Calculated properties

At the PET-OMat-S+D3(BJ) (machine-learned potential) level, 3R-MoS2 [R3m] (pressure: 0.5 GPa) shows a lowest Γ-point phonon frequency excluding acoustic modes (imaginary reported as negative) of 285.2 cm⁻¹. At the PBE level, In2GaAlN4 [Cm] shows a lowest Γ-point phonon frequency excluding acoustic modes (imaginary reported as negative) of 92.08 cm⁻¹. At the SevenNet-0 (machine-learned potential) level, Mg3Cu5O8 [Pm] shows a lowest Γ-point phonon frequency excluding acoustic modes (imaginary reported as negative) of 46.23 cm⁻¹. At the PBEsol level, Li3Hg [Fm-3m] shows a lowest Γ-point phonon frequency excluding acoustic modes (imaginary reported as negative) of 171.6 cm⁻¹.